DFT results

1. (110) surface of silicon with every outermost atom terminated by a single hydrogen atom, etch step (*Si)(*SiH)2SiH + HBr(g) → (*Si)(*SiH)2SiBr + H2(g) (HBr replacing H), simulation box with 1.25 nm² in-plane area: transition-state theory on rev-vdW-DF2//r²SCAN+rVV10 (remark: r2SCAN+rVV10 missed its lab check on barriers) log10(r/s⁻¹) for barrier crossing per vacant site from the gas at 1 Torr and 25 °C -13.4, log10(r/s⁻¹) for barrier crossing per vacant site from the gas at 1 Torr and 250 °C -6.2, log10(r/s⁻¹) for barrier crossing per vacant site from the gas at 1 Torr and 600 °C -2.2, log₁₀ of the surface reaction rate constant k (s⁻¹) from the adsorbed state at 25 °C -6.1